With r2SCAN meta-GGA, we obtain for HoNiC2 in Amm2 a formation energy of -0.47 eV/atom. Calculations on PtIBr in P3m1 with r2SCAN+D4 yield a formation energy of -0.20 eV/atom.